Calculated properties

Crystal	Case	Functional	Remark	Number of conduction-band electrons per donor
V-doped ZnO (P63mc, 6.25% of Zn sites substituted, 2.6×10²¹ cm⁻³)	without spin-orbit coupling, periodic arrangement of neutral dopant atoms, undoped bulk r2SCAN cell dimensions	TASK on r2SCAN geometries	not checked against measurements; one dopant per cell can't show mixed charge states; dopant states pin the Fermi level, so the carrier count is an estimate	0.74